| formula | symmetry | method | formation energy [eV/atom] |
|---|---|---|---|
| ScHf3N | Pmn21 | r2SCAN | -0.8 |
| Cu2O4Se | C2/m | r2SCAN+U | -0.8 |
| F6K5MnNbO5Zr | P4 | r2SCAN+U+rVV10 | -3.1 |
| Tc | Pm-3n | r2SCAN | 0.1 |